Computed values

Al₃Pd₂Sr₄ (C2/m) was studied in r²SCAN, where its interband contribution to ε2 at 3 eV equals 5.3 and its interband contribution to ε2 at 5 eV equals 3.5.